First-principles data

Calculations on a free-standing (110) film of 3 cation layers cut from non-polar orthorhombic (Pbcn) ZrO2 (indexed on a 5.0 × 5.6 × 5.2 Å cell, bare) with HSE06 on r2SCAN+rVV10 geometries (remark: not checked against measurements; the Pbcn crystal isn't quite a minimum; it may have no barrier to the lower form; only metastable; the k-mesh can miss a band edge) yield an ionization energy averaged over both surfaces of 7.03 eV, an EA (average of both surfaces) of 1.71 eV and a theoretical E$_{g}$ (counting any surface states) of 5.31 eV. With one-shot HSE06 on r2SCAN+rVV10 orbitals and geometries, we obtain for a freestanding HfO$_{2}$ membrane with (101) faces and 8 cation layers, derived from the centrosymmetric Pbcn polymorph (orientation given in the axes of a 4.9 × 5.7 × 5.2 Å cell, both faces clean) (remark: this method missed its lab check; the k-mesh can miss a band edge) a mean bulk-based ionization potential (IP) of the top and bottom surfaces of 7.95 eV. Calculations on a slab model of the monoclinic Hf$_{0.5}$Zr$_{0.5}$O$_{2}$ (110) surface (P21/c, free-standing, 8 cation layers) (alternate-plane Hf/Zr ordering, ε$_{biaxial}$ = +1.5%, bare surfaces) with one-shot HSE06 on r2SCAN+rVV10 orbitals and geometries (remark: this method missed its lab check; the k-mesh can miss a band edge) yield a depth of the bulk valence band maximum below the higher of the two surface vacuum levels of 6.84 eV and an ionisation potential from the bulk valence band maximum at the lower-vacuum-level face of 6.81 eV.